PBEsol gives orthorhombic WCrLa₄O₁₂ (Amm2) (remark: doubtful: the cell and its end members may not have kept one structure) a mixing enthalpy with respect to I-42m La₂CrO₆ and I-42m La₂WO₆ of 6.464 meV atom⁻¹.